compound, symmetry, system, functional, remark, result
Zr3Si21N32, P-6, -, r²SCAN, -, volume 11 Å³/atom
TiO2-B, -, -, r2SCAN+U+rVV10, -, net magnetic moment 0.0 μB/atom
cubic K6O(SO4)2, "Fm-3m, cubic", -, HSE06, -, net magnetic moment 0.0 μB/atom
triclinic Ti8Ge16O47Se, "P1, triclinic", -, the Bethe-Salpeter equation (on r2SCAN's bands), -, binding energy of the lowest singlet exciton by the Bethe-Salpeter equation 0.862 eV; height of the lowest singlet exciton above the lowest triplet 70.2 meV
GaAl3Te6, P21, (001) surface, r2SCAN+rVV10, -, surface energy 0.1 J/m2
monoclinic LaYAl2O6, "P21/m, monoclinic", -, r²SCAN, -, volume 11 Å³/atom
tetragonal RuRh5Pd4Al8Ge2, "I-4m2, tetragonal", -, r²SCAN, -, formation energy -0.9 eV/atom
orthorhombic FePt2, "Immm, orthorhombic", -, r²SCAN, -, volume 14 Å³/atom
rhombohedral PdGe23N32, "R-3m, rhombohedral", -, r2SCANh, -, computed band gap with spin-orbit coupling 3.34 eV; density 6.71 g/cm³; energy above competing phases 157 meV/atom
monoclinic KBa3BiZn2Ge3O14, "P21, monoclinic", -, r²SCAN, -, bulk modulus 64 GPa
triclinic LaBi22MoAs8Se24, "P1, triclinic", -, r2SCAN+rVV10, -, density 7.34 g/cm³; energy above competing phases 95 meV/atom; cohesive energy 3.11 eV/atom
hexagonal CaPt, "P63/mmc, hexagonal", -, r²SCAN, -, net magnetic moment 0.0 μB/atom
ε1-Cu3Ge, Pmmn, -, HSE06, -, computed band gap 0.0 eV
tetragonal Ba3SiTeSe4, "I4/mcm, tetragonal", -, DD-r2SCANH with spin-orbit coupling, -, excess of the least direct gap over the band gap by DD-r2SCANH 0.00 eV
TiWBC, Cmcm, (111) surface, r²SCAN, -, work function 4.3 eV
trigonal SrCa2N2, "P-3m1, trigonal", -, r²SCAN, -, formation energy -0.8 eV/atom
Cu(NO3)2, I41/a, -, r2SCAN+U+rVV10, -, net magnetic moment 0.0 μB/atom
tetragonal Sr3Sn4Se, "I4/mcm, tetragonal", (001) slab, r2SCAN+rVV10, -, ionization energy 2.8 eV
trigonal K4BaSrO4, "P-3m1, trigonal", -, HSE06, -, computed band gap 3.3 eV
Ce2TaC2, Immm, -, r²SCAN, -, density 9.51 g/cm³; energy above competing phases 110 meV/atom; cohesive energy 6.59 eV/atom; states at Fermi level 1.08 per eV per atom
rhombohedral KVF6, "R-3m, rhombohedral", -, r²SCAN, -, formation energy -3.1 eV/atom
rhombohedral LaSb3O6(PO4)2, "R-3m, rhombohedral", -, a fit to the RPA's screening (on r2SCAN's bands), -, inverse range of the screening 1.36 Å⁻¹
orthorhombic LiSi3CN3, "Cmc21, orthorhombic", -, "a calculation of effective masses (r2SCAN on HSE06's structure, without spin-orbit coupling)", -, holes' distance to the next band at their edge 0.07 eV
rhombohedral MnN, "R-3c, rhombohedral", -, r²SCAN, -, net magnetic moment 0.0 μB/atom
tetragonal Rh2InSn, "I4/mmm, tetragonal", -, "a learned potential, on a structure that the potential relaxed and DFT didn't", -, "volume by a learned potential, on a structure that it relaxed and DFT didn't 16.30 Å³ per atom; formation energy by a learned potential, on a structure that it relaxed and DFT didn't -0.486 eV per atom; energy above rivals by a learned potential, on a structure that it relaxed and DFT didn't 62 meV per atom"
L11 PtCu, R-3m, -, RPBE, on (0001), potential of zero charge in RPBE 0.29 V; double layer's capacitance in RPBE 16.0 μF/cm²
orthorhombic LiScS2, "Pmmn, orthorhombic", -, r2SCAN+rVV10, -, density 2.70 g/cm³; energy above competing phases 28 meV/atom; cohesive energy 5.01 eV/atom
tetragonal Pt5InSi, "P4/mmm, tetragonal", (113) slab, r²SCAN, -, work function 5.0 eV
orthorhombic Cs2SrSiO4, "Pca21, orthorhombic", -, r²SCAN, -, density 4.66 g/cm³; energy above competing phases 28 meV/atom; cohesive energy 5.02 eV/atom
NiV9O15, P-1, -, r²SCAN, -, shear modulus 77 GPa; Young's modulus 209 GPa
Hf3BN, R-3m, (0001) surface, r²SCAN, -, surface energy 2.2 J/m2
tetragonal ordered Mg0.2Hg0.8S, "I-4m2, tetragonal", -, r2SCAN+rVV10, -, computed least direct gap 0.37 eV